Computed values

Crystal & Space group & System & Method & Result \\
\hline
HfTiZr2O8 & I-42m & +1.5% biaxial strain in the (110) plane & DFT (PBE) & strain perpendicular to the (110) plane -1.911 % \\
tetragonal CdPbCs$_2$Cl$_6$ & P4/mmm & biaxial ε$_∥$ = -0.5%, (001) plane & PET-MAD-S 1.6+D3(BJ) (machine-learned potential) & average volume per atom 32.1 Å³/atom \\
rhombohedral NbMnO$_3$ & R3c & - & r2SCAN meta-GGA & net magnetic moment μ 0.80 Bohr magnetons per atom \\
tetragonal IrMn$_3$N & P$\bar{4}$m2 & - & DFT (PBE) & length of lattice vector a 3.865 Å; lattice parameter c 3.858 Å; mass per unit volume 10.69 g/cm^3; mean NN distance 2.076 Å; shortest bond length from Mn to its first coordination sphere 1.929 Å; first-shell Mn bond distance (max.) 1.936 Å \\